Simulation summary

When Si on Zr's site next to interstitial O in monoclinic ZrO2 in P21/c (charge +1, spin 1/2, about C1 symmetry, nucleus: Zr with 8 O at 2.04 to 2.71 Å, 2.71 Å from the atom with the most spin) is calculated with PBEsol on HSE06 geometries (remark: the isotropic part lacks core polarization), the ⁹¹Zr dipolar hyperfine term T (A∥ = a_iso + 2T) is 0.39 MHz.